First-principles data

Within DD-PBE0, oxygen vacancy, amorphous InGaZnO4, 3 K/ps cooling (168-atom supercell, sample 8) (remark: a learned potential made the glass; not checked against measurements; corrected for the glass's own relaxation) is found to have a percolation barrier for migration, referenced to the deepest site, charge +2 of 1.78 eV.